First-principles data

Within r2SCAN+rVV10//rev-vdW-DF2, Al(CH3)F2 adsorbed on Mo(321) (remark: the same calculation in rev-vdW-DF2 missed its lab check on binding energies) is found to have a G_ads (harmonic), 10 Pa, 200 °C of -1.51 eV, a G_ads (harmonic), 10 Pa, 300 °C of -1.25 eV and a G_ads (harmonic), 10 Pa, 400 °C of -0.98 eV.
Within ωB97M-V//r2SCAN+rVV10, tetrakis(dimethylamido)hafnium adsorbed on a full inhibitor layer of HCOOH (bound by HCOOH + NH2* → CHO2* + NH3; 4.3 per nm²), less one molecule per cell, on NH2/NH-terminated amorphous Si3N4 (4.3 NH2/nm², 4.3 NH/nm²) (surface cell area 1.16 nm²) (remark: not checked against measurements; one patch of a glass that a learned potential made; the slab has a lower form) is found to have an adsorption energy for molecular (undissociated) adsorption, negative if favorable of -1.21 eV.
Within transition-state theory on optB88-vdW//r2SCAN+rVV10, H2 adsorbed on a full inhibitor layer of methanesulfonic acid (bound by MeSO3H → CH3SO3* + ½ H2; 5.7 per nm²) on clean (0001) surface of ruthenium (lateral cell area 1.57 nm², under 10 Pa of gas) (remark: r2SCAN+rVV10 missed its lab check on layers' densities and losses; the reference surface relaxed to a lower form) is found to have a log₁₀ of the equilibrium fractional surface coverage of the undissociated molecule at 250 °C, reactions excluded of -5.2.
Within RPBE, NiAs-type PtPb (remark: not checked against measurements) is found to have a total Fermi surface area, summed over both spins of 28.3 Å⁻², a vF (Fermi-surface average) of 8.46 ×10⁵ m/s and a DOS at EF of 0.557 states/(eV atom).
PH3 adsorbed on bare Co(0001) (coverage 1.19 per nm², intact) was studied in r2SCAN+rVV10 (remark: at best metastable, as a reacted form is lower in r2SCAN+rVV10), where its surface distortion energy equals 0.11 eV, its adsorbate preparation energy equals 0.37 eV, its interaction energy of the deformed adsorbate and surface equals -2.08 eV, its E_ads,nl (nonlocal dispersion part of the adsorption energy) equals -0.26 eV, its change in zero-point energy upon adsorption equals 0.03 eV and its highest-frequency harmonic mode of the adsorbate equals 2356 cm-1.
Within r2SCAN+rVV10, w-Al0.67Sc0.33N:(Mg,O) with Mg substituting 2.08% of cations and O substituting 2.08% of anions (no applied stress, one SQS realization with cell contents Al31Sc16MgN47O) (remark: not checked against measurements) is found to have an a-axis lattice parameter of 3.267 Å and a c of 4.989 Å.
Within r2SCAN+rVV10, (Mg, Hf)-codoped w-GaN with Mg on 12.5% and Hf on 12.5% of cation sites (zero pressure, one Ga36Mg6Hf6N48 SQS, single-domain state) is found to have a clamped-ion contribution to the piezoelectric constant e33 of -0.79 C m⁻², an e33 − e33^(0), with e33^(0) the clamped-ion term of 2.32 C m⁻² and a clamped-ion elastic modulus C33 of 404 GPa.
the gas-phase reaction GaMe2(OiPr) → GaMe(OiPr) + Me was studied in ωB97M-V//PBE0-D3(BJ) (remark: not checked against measurements), where its bond dissociation enthalpy at 298 K equals 315.1 kJ mol⁻¹, its ΔG (298 K, 1 bar) equals 269 kJ mol⁻¹, its ΔG (500 K, 1 bar) equals 237 kJ mol⁻¹ and its ΔG (700 K, 1 bar) equals 204 kJ mol⁻¹.
An In atom (bonded to 5 O; to 6 O without the defect; 2.44 Å from the defect) at an O vacancy holding one H (charge -1; as H on metal; the missing O was bonded to 1 In, 1 Ga and 1 Zn; nearest metals Zn at 1.5 Å, Ga at 1.6 Å, In at 2.4 Å, Ga at 3.1 Å and Zn at 3.3 Å) in a-In–Ga–Zn–O with cation ratio In:Ga:Zn = 1:3:2 was studied in r²SCAN (remark: not checked against measurements; a learned potential made the glass; the structure isn't a minimum in HSE06; metals trap two of the electrons, and in HSE06 such forms are almost never as stable as charge +1; without the cell's charged background, about 0.2 eV higher per unit of positive charge; with the core hole its sign may differ), where its initial-state contribution to the In 1s binding energy shift from the average over In atoms in the defect-free film equals 0.38 eV and its initial-state chemical shift of the In 1s XPS binding energy from the same atom's defect-free value equals 0.33 eV.
Within optB88-vdW//rev-vdW-DF2, the reaction Al(C2H5)2Cl* → Al(C2H5)2* + Cl* on Al-terminated RuAl(100) (remark: the same calculation in rev-vdW-DF2 missed its lab check; the saddle has no imaginary mode on a rigid slab; the top lies below the separated reactants or products) is found to have a reaction barrier measured from the adsorbed reactant of 0.50 eV and a TS energy vs. gas-phase reactant of -1.49 eV.
Within r2SCAN-D4//ωB97X-D3(BJ), the gas-phase ion-pair formation e⁻ + SiMe(NH2) → SiMe⁺ + NH2⁻ + e⁻ (remark: not checked against measurements) is found to have a minimum energy thermochemically required for the reaction at 0 K of 10.96 eV.
the reaction of Ga(CH3)3 with HCOOH to form Ga(HCOO)(CH3)2 and CH4 in the gas phase was studied in r2SCAN-D4//ωB97X-D3(BJ), where its heat of reaction ΔH at 298 K equals -164.0 kJ mol⁻¹.
The reaction O-H* + TiCl4 → O-TiCl3* + HCl (first ligand exchange) on hydroxylated (0001) surface of α-Al2O3 with a bridging OH density of 15.3 nm⁻² (1.37 nm² supercell) was studied in rev-vdW-DF2//r2SCAN+rVV10 (remark: not checked against measurements), where its adsorption energy before reaction (negative if bound) equals -0.88 eV, its net reaction energy including product desorption, from separated reactants to separated products equals -0.23 eV, its energy change from the separated reactants to the separated products, at the energetically preferred site found equals -1.17 eV, its reaction energy from separated reactants to adsorbed products, before desorption equals -0.77 eV and its energy of desorption of the gaseous product equals 0.54 eV.
Si at the Σ5 (210)[001] symmetric tilt grain boundary in fcc Ir (1.21 solute atoms per nm²) was studied in RPBE (remark: the same calculation in r2SCAN missed its lab check), where its solute segregation energy from its most stable site in bulk Ir to the most favourable segregation site (negative for exothermic segregation) equals -1.21 eV.
The reaction GeH4(g) → GeH3* + H* (dissociative adsorption; GeH3 goes to the P atom and H to the Ge atom) at the two atoms of one dimer (bare Ge and bare P) on clean Ge(001)-(2×1) (2.56 nm² supercell) was studied in r2SCAN+rVV10 (remark: not checked against measurements), where its adsorption energy before reaction (negative if bound) equals -0.33 eV and its reaction energy from separated reactants to product equals -1.34 eV.
Within LAK on r2SCAN geometries, a Zn atom (neighbours O at 1.85, 1.89 and 1.95 Å; nearest metal Zn at 2.57 Å; 2.62 Å from the defect) at an O vacancy (charge +2; the missing O was bonded to 1 Ga and 3 Zn; nearest metals Zn at 2.1 Å, Ga at 2.3 Å, Zn at 2.5 Å, Zn at 2.6 Å and Zn at 3.1 Å) in a-In–Ga–Zn–O with cation ratio In:Ga:Zn = 1:3:6 (remark: such values missed their lab check; a learned potential made the glass; includes a lasting rearrangement of the glass) is found to have a nuclear quadrupole coupling constant C_Q of ⁶⁷Zn of 48.9 MHz and an EFG asymmetry parameter η of 0.48.
interstitial H in amorphous In-Ga-Zn oxide (In:Ga:Zn = 3:1:2) (168-atom sample no. 2) was studied in DD-PBE0 (remark: a learned potential made the glass; the activation energy is too high, to judge by measurements; the highest saddle's energy is only estimated), where its Em (long-range, from the deepest site), q = +1 equals 1.50 eV.
Within ωB97M-V/SMD//B3LYP-D4 with 12 explicit outer waters plus a DLPNO-CCSD(T) correction found without them, the ionization equilibrium [Si(C4H4O6)(OH)3]⁻ ⇌ H⁺ + [Si(C4H3O6)(OH)3]²⁻ in water (ligand, in any protonation state: L-tartrate) (remark: the same calculation in ωB97M-V/SMD missed its lab check; the method's mean absolute error on like measurements is 1.9 log units) is found to have a pKa (25 °C) of 0.7.
Within optB88-vdW//rev-vdW-DF2, the Pt(CH3)/Pt(111) adsorption system (remark: the same calculation in rev-vdW-DF2 missed its lab check) is found to have a formation energy referenced to solid Pt and gas-phase CH4 and H2 of 1.09 eV.
atomic H adsorbed on bare anatase TiO2(101) (coverage 0.86 per nm²) was studied in r2SCAN+rVV10 (remark: a self-trapped state could be lower; the gap nearly closes, so it's sensitive to the cell and method), where its minimum H-O distance between adsorbate H and surface O equals 0.97 Å.
An O atom (bonded to 3 In and 1 Ga; 3.23 Å from the defect) at an O vacancy holding two H (charge +2; as one H on metal and a hydroxyl; the missing O was bonded to 2 In and 1 Ga; nearest metals Ga at 1.9 Å, In at 2.0 Å, In at 2.3 Å, Ga at 3.3 Å and Zn at 3.6 Å) in amorphous InGaZnO4 (cooled at 3 K/ps) was studied in HSE06 on r2SCAN geometries (remark: such values missed their lab check; a learned potential made the glass), where its ¹⁷O quadrupolar coupling constant C_Q equals 4.93 MHz.
Within ωB97M-V/SMD//B3LYP-D4, the third transition state in the aqueous cleavage of the Si-N bond of Si(NHSiH3)2F-NHSiH3 (a cluster model of silicon nitride) by H2F3⁻ (3 further explicit waters, etchant at 1 mol/L, associative path; at this point: Si-N breaks) is found to have a Wiberg bond order between the central Si and the leaving N of 0.16, a q_IAO(central Si) of 1.91 e and an IAO-derived partial atomic charge on the N being displaced of -0.99 e.
hydroxylated monoclinic HfO2(001) with 7.6 μ-OH per nm², after adsorbing 3.8 HF/nm² (1.05 nm² supercell) was studied in r2SCAN+rVV10, where its mean Bader charge per added fluorine atom bonded to 1 Hf equals -0.77 e and its mean F-Hf bond distance for added F coordinated to 1 Hf equals 1.991 Å.
Within HSE, a Zn(i) center in 2H-AlN (remark: a lower state may be missing; the host's gap may be too narrow; this method missed its lab check) is found to have a transition level ε(2+/0) measured from the VBM of 3.98 eV and a transition level ε(2+/0) measured down from the CBM of 1.61 eV.
Within LAK on r2SCAN geometries, an O atom (bonded to 4 In; 3.95 Å from the defect) at an O vacancy holding one H (charge -1; as H on metal; the missing O was bonded to 1 In, 1 Ga and 2 Zn; nearest metals Ga at 1.7 Å, Zn at 2.1 Å, In at 2.5 Å, Zn at 2.9 Å and Zn at 3.5 Å) in a-In–Ga–Zn–O with cation ratio In:Ga:Zn = 4:2:3 (remark: such values missed their lab check; a learned potential made the glass; it may ionize in a larger cell; metals trap two of the electrons, and in HSE06 such forms are almost never as stable as charge +1) is found to have a ¹⁷O quadrupolar coupling constant C_Q of 1.91 MHz.
gaseous SeBr4 (name: selenium tetrabromide) was studied in ωB97X-D3(BJ), where its shortest center-to-ligand Se-Br distance equals 2.280 Å, its maximum centre-to-ligand Se–Br distance equals 2.484 Å, its minimum bond angle θ(Br–Se–Br) equals 91 deg and its largest ∠Br–Se–Br equals 176 deg.
The reaction SbH3(g) → SbH2* + H* (dissociative adsorption) at neighbouring atoms of two dimers in one row (bare Si and bare Si) on clean Si(001)-(2×1) (2.36 nm² supercell) was studied in RPBE//r2SCAN+rVV10 (remark: r2SCAN+rVV10 missed its lab check on barriers; a state with two lone dangling bonds may have a lower, spin-polarized form), where its activation energy from the adsorbed state equals 0.14 eV, its transition-state energy relative to the separated reactants equals -0.07 eV and its activation energy of the reverse reaction equals 1.60 eV.
Sr-doped ferroelectric ZrO2 (Pca21, 6.25% cation substitution, 3.12% of O sites vacant for charge compensation) with dopants filling adjacent (001) cation planes one after another (Pbcm-mediated uniform switching, O displaced through the metal planes, Zr30Sr2O62 supercell, no external stress) was studied in r2SCAN+rVV10 (remark: not checked against measurements), where its polarization reversal barrier equals 128.2 meV per formula unit, its E_reversed − E_initial (dopants fixed in place) equals -0.1 meV per formula unit and its half of the polarisation reversal 2P_s along the c-axis equals 60.2 μC cm⁻².
Within scalar-relativistic r2SCAN, a neutral Ar atom interacting with a neutral Pd atom in vacuum (lowest state found, referenced to the free atoms) (remark: not checked against measurements) is found to have a V(r = 1.2 Å) of 46.73 eV, a V(r = 1.3 Å) of 30.30 eV, a V(r = 1.4 Å) of 19.46 eV, a V(r = 1.5 Å) of 12.27 eV, a V(r = 1.6 Å) of 7.556 eV and a V(r = 1.8 Å) of 2.570 eV.
Within PBE0-D3(BJ)/SMD//B3LYP-D4 with no outer waters, the displacement of 2 H2O from aqueous [Fe(H2O)6]³⁺ by one C6H5O3⁻ anion to form [Fe(C6H5O3)(H2O)4]²⁺ (ligand, in any protonation state: maltolate) (remark: the same calculation in ωB97M-V/SMD missed its lab check; the method's mean absolute error on like measurements is 8.8 log units) is found to have a base-10 logarithm of the binding constant K at 25 °C of 30.5.
the (213) Al3Ti surface (I4/mmm, tetragonal) (outer planes as cut: Al/Ti/Al/Al at depths of 0.0/0.4/0.7/1.1 Å, axes: 3.8 × 3.8 × 8.6 Å) was studied in RPBE//rev-vdW-DF2 (remark: not checked against measurements), where its surface energy σ (at mid-range chemical potentials) equals 1.71 J/m².
Within rev-vdW-DF2, an ordered monolayer of the carboxylic acid C5H10O2 (R-COOH → RCOO* + ½ H2, R = butyl) on pristine (111) facet of Cu (grafting density 3.64 molecules/nm², 1 per simulation cell) (remark: this kind of calculation missed its lab check; such tilts were far too large) is found to have an off-normal tilt of the molecular chains of 62 deg.